Calculated properties

bare monoclinic ZrO2(-111), reaction Zr(SCH3)4* + 4 H* (on O) → Zr vacancy holding 4 H + Zr(SCH3)4(g) at a top Zr atom (originally bonded to 6 O), 1.33 nm² cell
functional: HSE06-D3(BJ)//r2SCAN+rVV10
remark: not checked against measurements; a state may be metastable
desorption energy (E$_{des}$) of the etch product: 5.59 eV

β-ZrF$_{4}$(100) with one extra ZrF$_{4}$ unit, reaction Zr(tfac)2* + 2 F* → ZrF2(tfac)2(g) (tfac = trifluoroacetylacetonate) at the added Zr atom (originally bonded to 6 F), 1.54 nm² surface cell
functional: ωB97M-V//r2SCAN+rVV10
remark: not checked against measurements
desorption energy (E$_{des}$) of the etch product: 2.80 eV

AlF$_{3}$ in the amorphous phase, reaction Al(NH3)* + 3 F* → Al vacancy + AlF3(NH3)(g) at a top Al atom (originally bonded to 5 F), 1.39 nm² surface cell
functional: r2SCAN+rVV10
remark: not checked against measurements; a state may be metastable; one site of one small amorphous model
desorption energy (E$_{des}$) of the etch product: 3.85 eV

MnCl$_{2}$ (10$\bar{1}$4), reaction Mn(NMe2)* + Cl* → Mn vacancy + MnCl(NMe2)(g) at a top Mn atom (originally bonded to 5 Cl), 1.58 nm² surface cell
functional: RPBE//r2SCAN+rVV10
remark: not checked against measurements
desorption energy (E$_{des}$) of the etch product: 1.06 eV

GaF$_{3}$ (01$\bar{1}$2) facet at its site of sixfold coordination, reaction GaBr3* → Ga vacancy + GaBr3(g) at a top Ga atom (originally bonded to 6 F), 2.01 nm² surface cell
functional: rev-vdW-DF2//r2SCAN+rVV10
remark: not checked against measurements; a state may be metastable
desorption energy (E$_{des}$) of the etch product: 1.97 eV